Computed values

Compound & Space group & Functional & Computed bandgap energy [eV] \\
\hline
Nb$_{3}$Ta$_{2}$V & R$\bar{3}$m, #166 & PBEsol+DMFT & 0.00 \\